compound & symmetry & case & functional & remark & result \\
\hline
zinc blende ZnS & F-43m & arsenic atom occupying a zinc lattice site, chemical potentials referenced to the elemental phases & HSE & not checked against measurements & E_form at the VBM (q = -1) 6.75 eV \\
rhombohedral dibismuth tritelluride & - & sodium atom occupying a bismuth lattice site, optimal growth conditions for doping, Na at -1.89 eV and Bi at -0.67 eV on a chemical-potential scale where the pure elements are 0 & r²SCAN+rVV10 with HSE06 band edges + a hydrogenic model with r²SCAN's band mass & not checked against measurements & E_form at the VBM (q = 0) 1.24 eV; E_form at the VBM (q = -1) 1.24 eV \\
luzonite-type AlGa3As4 & - & iron atom occupying a gallium lattice site, ordered alloy, at the chemical-potential limit that minimizes the defect formation energy, μ_Fe = -0.04 eV and μ_Ga = -0.73 eV referenced to the elements & r²SCAN with HSE06 band edges & not checked against measurements & E_form at the VBM (q = +1) 1.30 eV; E_form at the VBM (q = 0) 0.93 eV; E_form at the VBM (q = -1) 1.71 eV; E_form at the VBM (q = -2) 3.50 eV; ΔHf (EF = E_VBM + Eg/2) 0.87 eV \\
hafnium zirconate & Cmmm & phosphorus atom occupying an oxygen lattice site, at the 4g Wyckoff position with 1 Hf and 2 Zr nearest neighbors averaging 2.10 Å, chemical potentials fixed at their pure-element values & HSE & an unsure finite-size correction; not checked against measurements & E_form at the VBM (q = +7) -12.54 eV \\
InAl3As4 & P-43m & La on Al's site, an ordered alloy, in the growth that favours it most, with chemical potentials relative to the elements of -3.61 eV for La and -1.22 eV for Al & r²SCAN with HSE06 band edges & not converged with the cell's size; the defect may not keep this charge in a larger cell; not checked against measurements & E_form at the VBM (q = -1) 4.83 eV; E_form at the VBM (q = -2) 7.49 eV \\
magnesium zinc selenide MgZn7Se8 & F-43m & nitrogen interstitial, ordered phase of the alloy, optimal growth conditions for incorporation, N chemical potential -1.03 eV relative to its elemental reference & r²SCAN with HSE06 band edges & a lower state may be missing; not checked against measurements & E_form at the VBM (q = +3) 4.43 eV; E_form at the VBM (q = +2) 4.29 eV; E_form at the VBM (q = +1) 3.78 eV; E_form at the VBM (q = 0) 4.43 eV; E_form at the VBM (q = -1) 6.13 eV; E_form at the VBM (q = -2) 9.14 eV \\
magnesium cadmium telluride Mg3CdTe4 & P-43m & iron atom occupying a magnesium lattice site, ordered alloy, at the chemical-potential limit that minimizes the defect formation energy, μ_Fe = 0 eV and μ_Mg = -1.85 eV referenced to the elements & r²SCAN+rVV10 with HSE06 band edges & not checked against measurements & E_form at the VBM (q = +1) -0.29 eV; E_form at the VBM (q = 0) 0.54 eV; E_form at the VBM (q = -1) 2.87 eV; ΔHf (EF = E_VBM + Eg/2) 0.54 eV \\
BiSbTe3 & P2/m & interstitial Si, an ordered alloy, in the growth that favours it most, with chemical potentials relative to the elements of -0.1 eV for Si & r²SCAN+rVV10 with HSE06 band edges & an unsure finite-size correction; a lower state may be missing; not checked against measurements & E_form at the VBM (q = +4) 0.51 eV; E_form at the VBM (q = +3) 0.94 eV; E_form at the VBM (q = +2) 1.20 eV; ΔHf (EF = E_VBM + Eg/2) 1.72 eV \\
silicon carbodiimide nitride & Aea2 & copper atom occupying a silicon lattice site, chemical potentials referenced to the elemental phases & HSE & not checked against measurements & E_form at the VBM (q = -3) 16.31 eV \\
lead zirconate titanate 50/50 & R3m & gold atom occupying a titanium lattice site, optimal growth conditions for doping, Au at 0 eV and Ti at -8.05 eV on a chemical-potential scale where the pure elements are 0 & r²SCAN with HSE06 band edges & not checked against measurements & E_form at the VBM (q = +1) 1.71 eV; E_form at the VBM (q = 0) 3.17 eV; E_form at the VBM (q = -1) 4.65 eV; E_form at the VBM (q = -2) 6.48 eV; E_form at the VBM (q = -3) 7.82 eV; ΔHf (EF = E_VBM + Eg/2) 2.00 eV \\
rock salt lead monoselenide & - & chlorine interstitial, dopant-favourable growth limit, μ_Cl − μ_Cl(elemental) = -1.52 eV & r²SCAN+rVV10 with HSE06 band edges & a lower state may be missing; the guest may have taken a host atom's site; not checked against measurements & E_form at the VBM (q = +1) 1.97 eV \\
magnesium zinc oxide MgZnO2 & Pmc21 & nitrogen interstitial, ordered phase of the alloy, optimal growth conditions for incorporation, N chemical potential -1.03 eV relative to its elemental reference & r²SCAN with HSE06 band edges & a lower state may be missing; an unsure finite-size correction; not checked against measurements & E_form at the VBM (q = +3) 1.71 eV \\
zeta-diniobium pentoxide & - & nitrogen atom occupying an oxygen lattice site, occupying the 8f lattice site, whose first shell has 2 niobium atoms at 1.94 Å on average, under growth best suited to forming it, with element-referenced chemical potentials of -1.03 eV (nitrogen) and -3.19 eV (oxygen) & r²SCAN with HSE06 band edges & an unsure finite-size correction; not checked against measurements & E_form at the VBM (q = +7) -10.95 eV \\
ferroelectric lithium metaniobate & - & vanadium atom occupying a niobium lattice site, optimal growth conditions for doping, V at -6.32 eV and Nb at -7.45 eV on a chemical-potential scale where the pure elements are 0 & r²SCAN with HSE06 band edges & not checked against measurements & E_form at the VBM (q = +4) -4.04 eV; E_form at the VBM (q = +3) -3.04 eV; E_form at the VBM (q = +2) -1.89 eV; E_form at the VBM (q = 0) 0.56 eV; E_form at the VBM (q = -1) 4.10 eV; E_form at the VBM (q = -2) 7.88 eV \\
Al2SbAs & P-4m2 & phosphorus interstitial, ordered phase of the alloy, optimal growth conditions for incorporation, P chemical potential -0.98 eV relative to its elemental reference & r²SCAN+rVV10 with HSE06 band edges & a lower state may be missing; not checked against measurements & E_form at the VBM (q = +2) 2.77 eV; E_form at the VBM (q = +1) 2.77 eV; E_form at the VBM (q = 0) 3.17 eV; E_form at the VBM (q = -1) 3.95 eV; ΔHf (EF = E_VBM + Eg/2) 3.17 eV \\
rutile germanium(IV) oxide & - & titanium interstitial, dopant-favourable growth limit, μ_Ti − μ_Ti(elemental) = -4.55 eV & r²SCAN with HSE06 band edges & a lower state may be missing; not checked against measurements & E_form at the VBM (q = +2) -0.03 eV \\
tetragonal zirconium(IV) oxide & - & gallium atom occupying a zirconium lattice site, optimal growth conditions for doping, Ga at -3.57 eV and Zr at -8.96 eV on a chemical-potential scale where the pure elements are 0 & r²SCAN with HSE06 band edges & not checked against measurements & E_form at the VBM (q = +1) 0.38 eV \\
gallium aluminum phosphide Ga3AlP4 & P-43m & silicon atom occupying a gallium lattice site, ordered alloy, at the chemical-potential limit that minimizes the defect formation energy, μ_Si = 0 eV and μ_Ga = -0.69 eV referenced to the elements & r²SCAN with HSE06 band edges + a hydrogenic model with r²SCAN's band mass & not checked against measurements & E_form at the VBM (q = 0) 1.27 eV \\
Al8SbAs7 & F-43m & ruthenium atom occupying an aluminum lattice site, ordered alloy, 16e site, 3 As + 1 Sb neighbours at a mean 2.49 Å, most favourable growth conditions, Δμ_Ru = -1.22 eV and Δμ_Al = -0.54 eV relative to the elements & r²SCAN with HSE06 band edges & the defect may not keep this charge in a larger cell; not checked against measurements & E_form at the VBM (q = +2) 2.89 eV \\
ferroelectric orthorhombic hafnium(IV) oxide & - & manganese interstitial, dopant-favourable growth limit, μ_Mn − μ_Mn(elemental) = 0 eV & r²SCAN with HSE06 band edges & a lower state may be missing; not checked against measurements & E_form at the VBM (q = -3) 20.26 eV; ΔHf (EF = E_VBM + Eg/2) 3.24 eV \\
gamma-indium(II) selenide & - & silver interstitial, dopant-favourable growth limit, μ_Ag − μ_Ag(elemental) = 0 eV & r²SCAN+rVV10 with HSE06 band edges + a hydrogenic model with r²SCAN's band mass & a lower state may be missing; not checked against measurements & E_form at the VBM (q = 0) 1.35 eV \\
zirconium(IV) silicate & I41/amd & ruthenium interstitial, chemical potentials referenced to the elemental phases & HSE & a lower state may be missing; an unsure finite-size correction; a hybrid suits this metal reservoir poorly; not checked against measurements & E_form at the VBM (q = +5) -4.71 eV \\
ceria (ceric oxide) & - & iridium atom occupying a cerium lattice site, optimal growth conditions for doping, Ir at -0.66 eV and Ce at -8.97 eV on a chemical-potential scale where the pure elements are 0 & r²SCAN with HSE06 band edges & not checked against measurements & E_form at the VBM (q = -1) 5.48 eV; E_form at the VBM (q = -2) 8.10 eV; E_form at the VBM (q = -3) 10.69 eV; ΔHf (EF = E_VBM + Eg/2) 2.58 eV \\
cristobalite-like germanium(IV) selenide & I-42d & phosphorus interstitial, chemical potentials referenced to the elemental phases & HSE & a lower state may be missing; not checked against measurements & E_form at the VBM (q = +3) 0.78 eV \\